compound; space group; case; functional; remark; result
initially bare Al(100), after adsorbing 0.8 Cl per nm²; -; 1.27 nm² cell; r²SCAN+rVV10; from a provisional projection; "initial-state average ICOHP of the back bonds to Al left unbroken, for surface Al that gains 1 added Cl neighbours -2.06 eV; back-bond strength as mean ICOHP after modification, intact Al–Al bonds of surface Al bonded to 1 added Cl -1.85 eV"
InGaZnO4 (IGZO); P2/m; nearest-neighbor Sn_{In}–Li_{Zn} pair, with its cations ordered, in its lowest form at each charge; HSE06; "the pair may not be bound; the supercell may bias an open shell's anisotropy; a charge isn't stable at this strain; not checked against measurements"; ΔE_form (-2% biaxial strain, (001) plane, q = +1, EF at VBM) -135 meV
gaseous AlMe3(NH3)⁺; -; doublet, cation of: amminetrimethylaluminium; ωB97X-D3(BJ); -; "shortest Al–C bond length (central atom to ligand) 1.931 angstrom; maximum centre-to-ligand Al–C distance 2.338 angstrom; interatomic distance d(Al-N) 2.021 angstrom; θ_min(C–Al–C) 99 °; largest C–Al–C bond angle 137 °; narrowest C–Al–N angle 99 °"
antiparallel bilayer SnS2 sliding from AbC AcB to AbC BaC stacking; -; at -4% biaxial strain, sites lettered from the bottom, anions in capitals; rev-vdW-DF2; "the same calculation in r2SCAN+rVV10 missed its lab check; sensitive to the choice of valence shells"; shear domain-wall width w from the Frenkel-Kontorova (FK) model 4.06 nm
bare Ru(0001); -; "reaction MoCl5 → MoCl4* + Cl* at a full inhibitor layer of aniline (bound by aniline → C6H6N* + ½ H2; 1.9 per nm²), less one molecule per cell,, 1.57 nm² cell"; optB88-vdW//r²SCAN+rVV10; "not checked against measurements; its electronic state is in doubt; other bonds change too"; reaction energy from the separated reactants to the adsorbed products -5.84 eV
Si–O bond-breaking step in the wet etching of SiO2 (modeled by the Si(OSiH3)2(OH)-OSiH3 cluster) by aqueous HO2⁻ with retention of the etchant's O–O bond; -; 3 further explicit waters, etchant at 1 mol/L, associative path; ωB97M-V/SMD//B3LYP-D4; this method missed its lab check; "ΔG‡(25 °C, largest rise from reactants or any earlier minimum) 65.7 kJ/mol; log10 of the Eyring rate constant per bond (s⁻¹) at 25 °C and 1 M etchant 1.3; decimal logarithm of the second-order Eyring rate coefficient per bond in dm³ mol⁻¹ s⁻¹ at 25 °C and infinite dilution 4.4"
diamond cubic silicon; Fd-3m; nearest-neighbor C_{i}–C_{Si} pair, charge 0, spin 1, about D2d symmetry, nucleus: Si with 4 Si at 2.35 to 2.36 Å, 9.24 Å from the atom with the most spin, mean of 8 alike; DD-PBE0 on HSE06 geometries; -; N↑ − N↓ in the atom's Voronoi cell 0.004 electrons
amorphous Si3N4 with 4.3 NH2 and 4.3 NH per nm²; -; reaction Mo(cht)(CO)3 → Mo(cht)(CO)2* + CO (Mo(cht)(CO)3 = tricarbonyl(cycloheptatriene)molybdenum), 1.16 nm² cell; optB88-vdW//r²SCAN+rVV10; "r2SCAN+rVV10 missed its lab check on barriers; its edge-sharing tetrahedra may be unusually reactive; one patch of a glass that a learned potential made; the slab has a lower form"; "Ea from the adsorbed state 1.47 eV; ETS − E(separated reactants) 0.47 eV"
amorphous Al2O3 film surface with an areal OH density of 7.2/nm²; -; "reaction O-H* + MoO2Cl2 → O-MoO2Cl* + HCl at a full inhibitor layer of pyridine (bound by pyridine → pyridine*; 0.9 per nm²), 1.11 nm² cell, gas at 10 Pa"; transition-state theory on ωB97M-V//r²SCAN+rVV10; "not checked against measurements; one patch of a glass that a learned potential made; the slab has a lower form; with estimated vibrations"; "log10 of the net rate per site in s⁻¹ at 250 °C, for this reaction in the absence of competing ones 3.4; log10 of the net rate per site in s⁻¹ at 400 °C, for this reaction in the absence of competing ones 4.1; log10 of the net rate per site in s⁻¹ at 550 °C, for this reaction in the absence of competing ones 3.9"
amorphous mixed oxide of indium, gallium and zinc in the atomic proportions 4:2:3; -; "Zn atom (bonded to 5 O; to 4 O without the defect; 2.36 Å from the defect) at interstitial H (charge -1; as a hydroxyl; nearest metals Zn at 2.4 Å, Zn at 2.4 Å, Ga at 2.5 Å, Zn at 2.6 Å and Ga at 2.8 Å)"; HSE06 on r²SCAN geometries; "such values missed their lab check; a learned potential made the glass; it may ionize in a larger cell; metals trap two of the electrons, and in HSE06 such forms are almost never as stable as charge +1; the sign means little, as η is near 1"; zinc-67 quadrupolar coupling C_Q 32.7 MHz
gas-phase ion-pair formation e⁻ + ScCl2(OMe) → ScCl2⁻ + OCH3⁺ (rearranged) + e⁻; -; -; ωB97M-V//ωB97X-D3(BJ); not checked against measurements; thermochemical onset at 0 K 10.58 eV
O-substituted wurtzite Al0.75Sc0.25N (anion-site fraction 6.25%) with compensating cation vacancies (cation-site fraction 2.08%); -; (0001) film at +1% biaxial strain, one quasi-random Al35Sc12N45O3 cell; r²SCAN; not checked against measurements; longitudinal sound velocity v33^D 9.18 km/s
Si dangling bond back-bonded to three N atoms near the interface of Si3N4 on the polar faces of GaN; -; 5.1 Å into the amorphous Si3N4 from interface 2, the N face, (000-1), of GaN against Si3N4, total charge +1, reaction: Si-H + H on an anion → bare Si + H2; HISS + transition-state theory with a kT/h prefactor; "one path at one site in one model; the H2 is bound to the site; not checked against measurements"; "order of magnitude, log10(k/s⁻¹), of the forward rate with zero-point vibrational energy correction at 125 °C -13.2; order of magnitude, log10(k/s⁻¹), of the forward rate with zero-point vibrational energy correction at 400 °C -2.3"
the reaction C2H2* → 2 CH* on Ir(111) precovered with 16.5 Si per nm²; -; 1.03 nm² cell; rev-vdW-DF2; "this method missed its lab check on clean surfaces' barriers; the surface itself rearranges; the layer has a lower arrangement that the search missed; the layer is metastable"; Ea from the adsorbed reactant 1.91 eV
amorphous SiO2 with 4.1 OH per nm²; -; "reaction O-[C3H9Si]* + HfCp2Me2 → O-Hf(C5H5)2Me* + [C3H9Si]Me (HfCp2Me2 = bis(cyclopentadienyl)dimethylhafnium) at a full inhibitor layer of (dimethylamino)trimethylsilane (bound by SiMe3(NMe2) + H* → SiC3H9* + C2H7N; 2.8 per nm²), 1.45 nm² cell"; HSE06-D3(BJ)//r²SCAN+rVV10; "not checked against measurements; one patch of a glass that a learned potential made; the slab has a lower form"; "reaction energy from the separated reactants to the adsorbed products -0.20 eV; ΔEr for non-interacting reactants going to non-interacting products -0.72 eV"
bare TiN(100) surface; -; "reaction Ru(tmm)(CO)3 → Ru(tmm)(CO)2* + CO* (Ru(tmm)(CO)3 = tricarbonyl(trimethylenemethane)ruthenium) at a full inhibitor layer of benzenethiol (bound by PhSH → C6H5S* + ½ H2; 2.8 per nm²), less one molecule per cell,, 1.78 nm² cell"; rev-vdW-DF2//r²SCAN+rVV10; not checked against measurements; reaction energy from the separated reactants to the adsorbed products -0.63 eV